Compound & Space group & Theory & Remark & Magnetic moment per atom [Bohr magnetons per atom] \\
\hline
hafnium dinitrate oxide & P2$_{1}$/m & r2SCAN+rVV10 & - & 0.00 \\
BeMg$_{2}$O$_{3}$ & Pmn2$_{1}$ & DFT (r2SCAN) & - & 0.00 \\
TaCu$_{2}$O$_{4}$ & Cc & r2SCAN+rVV10 & - & 0.02 \\
MnTi$_{3}$Zr$_{3}$Sb$_{2}$ & P$\bar{6}$2m & DFT (r2SCAN) & - & 0.00 \\
InCo$_{3}$ & P6$_{3}$/mmc & DFT (r2SCAN) & - & 1.30 \\
CdMgSb$_{2}$ & R3m & r2SCAN+rVV10 & - & 0.00 \\
YbSiBr6 & P-3 & r2SCAN+rVV10 & the magnetic order is undecided & 0.05 \\
RhCd$_{3}$O$_{6}$ & R$\bar{3}$ & DFT (r2SCAN) & - & 0.30 \\